First-principles data

alpha-aluminium oxide (R-3c, No. 167), magnesium-on-aluminum substitution adjacent to a zinc-on-aluminum substitution, charge -1, spin 1/2, about C1 symmetry, nucleus: Al with 6 O at 1.86 to 1.97 Å, 1.86 Å from the atom with the most spin by r2SCAN on HSE06 geometries (remark: HSE06, which gave the structure, may spread the hole too far; the isotropic part lacks core polarization) → isotropic ²⁷Al HFCC -12.9 MHz, ²⁷Al anisotropic hyperfine constant b (A∥ = a + 2b) 0.56 MHz
wurtzite aluminum nitride (P6_3mc, No. 186), titanium-on-aluminum substitution adjacent to a zinc-on-aluminum substitution, charge -1, spin 1/2, about Cs symmetry, nucleus: Al with 4 N at 1.86 to 1.89 Å, 3.01 Å from the atom with the most spin, mean of 2 alike by r2SCAN on HSE06 geometries (remark: the isotropic part lacks core polarization) → isotropic ²⁷Al HFCC 15.3 MHz, ²⁷Al anisotropic hyperfine constant b (A∥ = a + 2b) 0.70 MHz